Compound, Space group, Functional, Result
AuInSn2, P4mm, DFT-PBEsol, bulk modulus 64 GPa
Ca1 Pd7, #225, DFT-HSE06, energy of formation -0.35 eV/atom